Computed values

[LAK on r²SCAN geometries] amorphous InGaZnO4, O atom (bonded to 3 In and 1 Zn; 3.28 Å from the defect) at an O vacancy holding one H (charge +1; as H on metal; the missing O was bonded to 1 Ga and 3 Zn; nearest metals Zn at 1.8 Å, Zn at 1.9 Å, Zn at 2.6 Å, Ga at 3.0 Å and In at 3.4 Å) (remark: such values missed their lab check; a learned potential made the glass): quadrupole coupling C_Q of ¹⁷O = -2.99 MHz
[r²SCAN with semicore states] amorphous InGaZnO_x (In/Ga/Zn molar ratio 1/3/6), O atom (bonded to 1 In, 1 Ga and 2 Zn at 1.85 to 2.20 Å), defect-free, quenched sample 2 (remark: such values missed their lab check; a learned potential made the glass): quadrupole coupling C_Q of ¹⁷O = -3.15 MHz
[DFT-r2SCAN] amorphous InGaZnO_x (In/Ga/Zn molar ratio 4/2/3), O atom (bonded to 1 In, 1 Ga and 1 Zn; 3.15 Å from the defect) at interstitial H (charge -1; as a hydroxyl; nearest metals Zn at 2.3 Å, Ga at 2.3 Å, Zn at 2.6 Å, Zn at 2.7 Å and In at 2.7 Å) (remark: such values missed their lab check; a learned potential made the glass; metals trap two of the electrons, and in HSE06 such forms are almost never as stable as charge +1): quadrupole coupling C_Q of ¹⁷O = 4.52 MHz, field-gradient asymmetry η = 0.74
[DFT-r2SCAN] amorphous In-Ga-Zn oxide (In:Ga:Zn = 2:2:1), O atom (bonded to 1 In, 1 Ga and 1 Zn at 1.82 to 2.09 Å), defect-free, quenched sample 5 (remark: such values missed their lab check; a learned potential made the glass): quadrupole coupling C_Q of ¹⁷O = 5.09 MHz, field-gradient asymmetry η = 0.29
[DFT-r2SCAN] amorphous InGaZnO_x (In/Ga/Zn molar ratio 2/1/2), O atom (bonded to 2 In and 1 Ga at 1.88 to 2.15 Å), defect-free, quenched sample 1 (remark: such values missed their lab check; a learned potential made the glass): quadrupole coupling C_Q of ¹⁷O = 4.06 MHz, field-gradient asymmetry η = 0.66
[HSE06 on r²SCAN geometries] amorphous InGaZnO_x (In/Ga/Zn molar ratio 1/3/2), O atom (bonded to 1 In and 2 Ga; 3.57 Å from the defect) at an O vacancy (charge +2; the missing O was bonded to 2 In and 2 Zn; nearest metals In at 2.0 Å, In at 2.2 Å, Zn at 2.7 Å, Zn at 3.2 Å and Zn at 3.7 Å) (remark: such values missed their lab check; a learned potential made the glass): quadrupole coupling C_Q of ¹⁷O = 4.56 MHz
[HSE06 on r²SCAN geometries] a-In-Zn-O (cation ratio In:Zn = 1:3), O atom (bonded to 3 In and 1 Zn; 3.44 Å from the defect) at an O vacancy holding one H (charge -1; as H on metal; the missing O was bonded to 3 In and 1 Zn; nearest metals In at 1.7 Å, Zn at 2.0 Å, Zn at 2.2 Å, Zn at 2.7 Å and Zn at 3.0 Å) (remark: such values missed their lab check; a learned potential made the glass; it may ionize in a larger cell; metals trap two of the electrons, and in HSE06 such forms are almost never as stable as charge +1): quadrupole coupling C_Q of ¹⁷O = -1.94 MHz
[DFT-r2SCAN] amorphous InGaZnO_x (In/Ga/Zn molar ratio 3/1/1), O atom (bonded to 3 In and 1 Ga; 2.87 Å from the defect) at an O vacancy (charge +2; the missing O was bonded to 4 In; nearest metals In at 2.4 Å, Ga at 2.4 Å, In at 2.6 Å, In at 2.7 Å and In at 2.7 Å) (remark: such values missed their lab check; a learned potential made the glass; the structure isn't a minimum in HSE06): quadrupole coupling C_Q of ¹⁷O = -1.91 MHz, field-gradient asymmetry η = 0.41
[LAK on r²SCAN geometries] a-In-Ga-O (cation ratio In:Ga = 1:1), O atom (bonded to 2 In and 1 Ga at 1.80 to 2.16 Å), defect-free, quenched sample 4 (remark: such values missed their lab check; a learned potential made the glass): quadrupole coupling C_Q of ¹⁷O = 4.15 MHz
[DFT-r2SCAN] amorphous InGaZnO_x (In/Ga/Zn molar ratio 4/1/1), O atom (bonded to 3 In and 1 Zn; 3.97 Å from the defect) at an O vacancy (charge +2; the missing O was bonded to 2 In, 1 Ga and 1 Zn; nearest metals Ga at 2.3 Å, In at 2.3 Å, In at 2.5 Å, Zn at 2.7 Å and In at 3.6 Å) (remark: such values missed their lab check; a learned potential made the glass; includes a lasting rearrangement of the glass): quadrupole coupling C_Q of ¹⁷O = 1.41 MHz, field-gradient asymmetry η = 0.39
[DFT-r2SCAN] a-In-Ga-O (cation ratio In:Ga = 1:2), O atom (bonded to 1 In and 2 Ga at 1.90 to 2.06 Å), defect-free, quenched sample 1 (remark: such values missed their lab check; a learned potential made the glass): quadrupole coupling C_Q of ¹⁷O = 5.35 MHz, field-gradient asymmetry η = 0.30
[r²SCAN with semicore states] amorphous In-Zn oxide (In:Zn = 1:1), O atom (bonded to 2 In and 1 Zn at 1.93 to 2.08 Å), defect-free, quenched sample 3 (remark: such values missed their lab check; a learned potential made the glass): quadrupole coupling C_Q of ¹⁷O = 3.88 MHz
[DFT-r2SCAN] amorphous InGaZnO_x (In/Ga/Zn molar ratio 2/1/1), O atom (bonded to 1 In and 3 Zn; 3.12 Å from the defect) at an O vacancy (charge +2; the missing O was bonded to 2 In, 1 Ga and 1 Zn; nearest metals In at 2.1 Å, Zn at 2.4 Å, Ga at 2.4 Å, In at 2.7 Å and In at 3.5 Å) (remark: such values missed their lab check; a learned potential made the glass; the structure isn't a minimum in HSE06): quadrupole coupling C_Q of ¹⁷O = -3.55 MHz, field-gradient asymmetry η = 0.86
[DFT-r2SCAN] amorphous In-Ga-Zn oxide (In:Ga:Zn = 5:1:3), O atom (bonded to 3 In and 1 Zn; 3.23 Å from the defect) at interstitial H (charge -1; as H on metal; nearest metals Zn at 1.7 Å, In at 1.9 Å, In at 2.9 Å, Zn at 3.1 Å and In at 3.5 Å) (remark: such values missed their lab check; a learned potential made the glass; usually not the lowest form at this charge; includes a lasting rearrangement of the glass): quadrupole coupling C_Q of ¹⁷O = 1.29 MHz, field-gradient asymmetry η = 0.78
[LAK on r²SCAN geometries] amorphous In-Ga-Zn oxide (In:Ga:Zn = 2:3:1), O atom (bonded to 1 In, 1 Ga and 1 Zn; 2.84 Å from the defect) at an O vacancy (charge 0; the missing O was bonded to 1 In and 2 Ga; nearest metals Ga at 1.4 Å, Ga at 1.7 Å, In at 2.3 Å, Ga at 3.5 Å and Zn at 3.6 Å) (remark: such values missed their lab check; a learned potential made the glass): quadrupole coupling C_Q of ¹⁷O = 2.82 MHz
[DFT-r2SCAN] amorphous InGaZnO_x (In/Ga/Zn molar ratio 3/1/2), O atom (bonded to 2 In, 1 Ga and 1 Zn; 3.04 Å from the defect) at an O vacancy holding two H (charge +2; as one H on metal and a hydroxyl; the missing O was bonded to 2 In and 1 Ga; nearest metals In at 2.1 Å, In at 2.4 Å, Ga at 2.4 Å, Ga at 3.2 Å and Zn at 3.5 Å) (remark: such values missed their lab check; a learned potential made the glass): quadrupole coupling C_Q of ¹⁷O = -1.88 MHz, field-gradient asymmetry η = 0.82
[HSE06 on r²SCAN geometries] amorphous In2O3, O atom (bonded to 4 In; 2.78 Å from the defect) at interstitial H (charge -1; as H on metal; nearest metals In at 1.8 Å, In at 2.2 Å, In at 2.8 Å, In at 3.4 Å and In at 3.5 Å) (remark: such values missed their lab check; a learned potential made the glass; usually not the lowest form at this charge): quadrupole coupling C_Q of ¹⁷O = -2.16 MHz